crystal, symmetry, functional, incompressibility [GPa]
tetragonal Ti5Si2Sb, I4/mcm, DFT (r2SCAN), 138
Y16Mo15O44(AsO4), P-1, r²SCAN+U, 184
trigonal Ba4PtTi3O12, P3m1, DFT (r2SCAN), 141
trigonal Sr4Ru2O9, P321, DFT (r2SCAN), 95
monoclinic CaLaCrTiO6, Pc, DFT (r2SCAN), 192
orthorhombic Sc5Rh2Al4, Pbam, DFT (r2SCAN), 96
Sc5W2C7, C2/m, r²SCAN+rVV10, 201
monoclinic Ti7SiO16, Pc, DFT (r2SCAN), 232